First-principles data

| compound | method | remark | result |
|---|---|---|---|
| orthorhombic FeP2(010)/cubic Si(110) stack, lattice match 3 | r2SCAN+rVV10 with HSE06 band edges | - | valence-band edge of FeP2 above that of Si -0.613 eV; conduction-band edge of FeP2 above that of Si -0.114 eV |
| bcc Na(110) grown on β-CdUO4(010) | r2SCAN+rVV10 | - | shortest interfacial contact distance 2.21 angstrom; interfacial dipole -1.99 eV |
| tetragonal AgLaOS(102) grown on rock-salt MgO(100) | r2SCAN+rVV10 | - | separation work 0.841 J/m²; shortest interfacial contact distance 2.07 angstrom; interfacial dipole 0.628 eV |
| tetragonal YB4(110) grown on tetragonal PrSF(001) | r2SCAN+rVV10 | this method failed a lab check: work of separation | separation work 1.40 J/m² |
| Pnma LaScO3(100) on F-43m ZnSe(110) | r2SCAN+rVV10 with HSE06 band edges | - | valence-band edge of LaScO3 above that of ZnSe -2.13 eV; conduction-band edge of LaScO3 above that of ZnSe 1.37 eV |
| orthorhombic RbO(011)/cubic ZnSe(110) stack | r2SCAN+rVV10 with HSE06 band edges | - | valence-band edge of RbO above that of ZnSe 1.73 eV; conduction-band edge of RbO above that of ZnSe 2.89 eV |
| tetragonal Hf2Ge(211) grown on rhombohedral RbTbS2(0001) | r2SCAN+rVV10 | this method failed a lab check: work of separation | separation work 0.290 J/m² |
| zinc-blende BeTe(110) grown on tetragonal CdGeAs2(100) | r2SCAN+rVV10 | - | separation work 0.432 J/m²; shortest interfacial contact distance 2.13 angstrom; interfacial dipole -0.124 eV |